[DFT-r2SCAN] tetragonal Hf2Pd3Hg (space group P4mm, No. 99), (110) facet: surface energy = 1.5 J/m2
[rev-vdW-DF2] HfSe2S (space group P-1): net moment = 0.0 μB/atom
[DFT-r2SCAN] CaPd2Au3 (space group Cmmm): theoretical band gap = 0.0 eV
[ensemble Monte Carlo (on r2SCAN's valleys corrected by HSE06)] Zn4BeS5 (space group I-4), bands: hse06, direction: fastest, kelvin: 300, field: 100, length: 50: electron mobility along the field by Monte Carlo = 430 cm²/(V s)